Simulation summary

transition-state theory on HSE06-D3(BJ)//r2SCAN+rVV10 predicts that MoF6 adsorbed on a full inhibitor layer of butylphosphonic acid (bound by BuPO3H2 + OH* → PC4H10O3* + H2O; 3.4 per nm²) on amorphous SiO2 with 4.1 OH per nm² (1.45 nm² cell, gas at 10 Pa) (remark: not checked against measurements; one patch of a glass that a learned potential made; the slab has a lower form; with estimated vibrations) has a log10 of the equilibrium fractional coverage by the intact molecule at 400 °C, ignoring reactions of -8.7.
transition-state theory on ωB97M-V//r2SCAN+rVV10 predicts that Mo(CO)6 adsorbed on a full inhibitor layer of 2,2,6,6-tetramethyl-3,5-heptanedione (enol) (bound by Hthd + NH2* → C11H19O2* + NH3; 1.7 per nm²), less one molecule per cell, on NH2/NH-terminated amorphous Si3N4 (4.3 NH2/nm², 4.3 NH/nm²) (1.16 nm² cell, gas at 10 Pa) (remark: not checked against measurements; one patch of a glass that a learned potential made; the reference layer relaxed to a lower form; the slab has a lower form; with estimated vibrations) has a log10 of the equilibrium fractional coverage by the intact molecule at 250 °C, ignoring reactions of -6.2.
transition-state theory on r2SCAN+rVV10 predicts that Mo(CO)6 adsorbed on clean W(110) (1.13 nm² cell, gas at 10 Pa) (remark: the adsorbed molecule has a nearly broken bond) has a log10 of the equilibrium fractional coverage by the intact molecule at 250 °C, ignoring reactions of 0.0.
transition-state theory on rev-vdW-DF2//r2SCAN+rVV10 gives RuO4 adsorbed on a full inhibitor layer of methanesulfonic acid (bound by MeSO3H → CH3SO3* + ½ H2; 5.7 per nm²) on clean Ru(0001) (1.57 nm² cell, gas at 10 Pa) (remark: not checked against measurements; each molecule is taken to wait as the bound ion; the adsorbed precursor is ionized, so this holds only at about one per cell; with estimated vibrations) a log10 of the equilibrium fractional coverage by the intact molecule at 250 °C, ignoring reactions of 0.0.